Computed values

With DFT (PBE), we obtain for body-centered cubic Mo a density of states within about 0.4 eV of the Fermi level of 0.657 states/eV per atom.
With LDA (VWN), we obtain for TaNbW12 [Cmmm] a density of states within about 0.4 eV of the Fermi level of 0.435 states/eV per atom.
Calculations on substitutional antimony on the selenium site (next to 3 Ta) in TaWS$_{2}$Se$_{2}$ [No. 156] (Sb doping level: 25%) with PW91 yield a density of states within about 0.4 eV of the Fermi level of 0.305 states/eV per atom.
With r2SCAN meta-GGA, we obtain for substitutional copper on the cobalt site in TiCoNiSi$_{6}$ [No. 156] (substitution level 1/4) (remark: doubtful: the average over energy may be far from the value at the Fermi level itself, and can even change the other way) a density of states within about 0.4 eV of the Fermi level of 0.252 states/eV per atom.
With DFT (PBEsol), we obtain for substitutional oxygen on the nitrogen site (next to 4 Hf, 1 Ti and 1 Zr) in ordered Hf$_{0.5}$Zr$_{0.25}$Ti$_{0.25}$N [No. 65] (O doping level: 12.5%) a density of states within about 0.4 eV of the Fermi level of 0.368 states/eV per atom.
With optB88-vdW, we obtain for LuOs2 [P63/mmc] a density of states within about 0.4 eV of the Fermi level of 0.903 states/eV per atom.
With rSCAN, we obtain for orthorhombic AgAs2CuTe2 [Pmn2_1] a density of states within about 0.4 eV of the Fermi level of 0.226 states/eV per atom.
Calculations on substitutional nitrogen on the carbon site in TaSiC$_{2}$ [No. 115] (substitution level 1/16) with DFT (PBEsol) yield a density of states within about 0.4 eV of the Fermi level of 0.471 states/eV per atom.
Calculations on Sn substituting for Al in GaAl [R-3m] (1 in 16) with r2SCAN meta-GGA (remark: doubtful) yield a density of states within about 0.4 eV of the Fermi level of 0.371 states/eV per atom.
With optB88-vdW, we obtain for substitutional cobalt on the nickel site (12-fold site) in Ni$_{2}$Cu$_{3}$Al$_{5}$ [No. 8] (Co doping level: 25%) a density of states within about 0.4 eV of the Fermi level of 0.321 states/eV per atom.
With DFT (PBE), we obtain for CaLaCu$_{4}$Ge$_{4}$ [No. 12] a density of states within about 0.4 eV of the Fermi level of 0.335 states/eV per atom.
Calculations on substitutional niobium on the titanium site in FeB-type TiSi (Nb doping level: 12.5%) with DFT (PBE) (remark: doubtful: the average over energy may be far from the value at the Fermi level itself, and can even change the other way) yield a density of states within about 0.4 eV of the Fermi level of 0.432 states/eV per atom.
With DFT (PBEsol), we obtain for a two-dimensional crystal of ordered AlTa$_{0.75}$Nb$_{0.25}$Te$_{4}$ a density of states within about 0.4 eV of the Fermi level of 0.378 states/eV per atom and an energy of mixing from AlNbTe4 and AlTaTe4 as such sheets of -0.257 meV/atom.
Calculations on HfSiTe [P4/nmm] with rev-vdW-DF2 yield a density of states within about 0.4 eV of the Fermi level of 0.225 states/eV per atom.
Calculations on substitutional hafnium on the vanadium site in cubic V$_{3}$Si (substitution level 1/24) with r2SCAN meta-GGA yield a density of states within about 0.4 eV of the Fermi level of 1.153 states/eV per atom.
With r2SCAN meta-GGA, we obtain for orthorhombic ordered RuCl1.5Br1.5 [Amm2] (remark: doubtful) a density of states within about 0.4 eV of the Fermi level of 0.575 states/eV per atom.
Calculations on Si$_{4}$C$_{3}$Ge [No. 215] with AM05 (remark: doubtful) yield a density of states within about 0.4 eV of the Fermi level of 0.131 states/eV per atom.
With DFT (PBEsol), we obtain for a neutral Pd-on-Si antisite (site 2 of 2) in Pd2Si [P31m] (27-atom cell) a density of states within about 0.4 eV of the Fermi level of 0.406 states/eV per atom.
With SCAN, we obtain for Hf$_{3}$Nb$_{5}$N$_{8}$ [No. 38] a density of states within about 0.4 eV of the Fermi level of 0.288 states/eV per atom.
With DFT (PBE), we obtain for substitutional tin on the silicon site in ordered Hf$_{0.5}$Ti$_{0.5}$GeSi [No. 22] (Sn doping level: 12.5%) a density of states within about 0.4 eV of the Fermi level of 0.365 states/eV per atom.
Calculations on substitutional hafnium on the zirconium site in AlB2-type ZrB$_{2}$ (substitution level 1/8) with DFT (PBE) yield a density of states within about 0.4 eV of the Fermi level of 0.095 states/eV per atom.
With DFT (PBE), we obtain for substitutional germanium on the carbon site (next to 4 Ta and 2 Zr) in ZrTa$_{4}$C$_{5}$ [No. 87] (substitution level 1/15) a density of states within about 0.4 eV of the Fermi level of 0.319 states/eV per atom.
With DFT (PBEsol), we obtain for Ta$_{3}$WSi$_{2}$ [No. 5] (remark: doubtful: the average over energy may be far from the value at the Fermi level itself, and can even change the other way) a density of states within about 0.4 eV of the Fermi level of 0.630 states/eV per atom.
With r2SCAN meta-GGA, we obtain for substitutional chlorine on the carbon site in TiWC$_{2}$ [No. 166] (substitution level 1/26) a density of states within about 0.4 eV of the Fermi level of 0.287 states/eV per atom.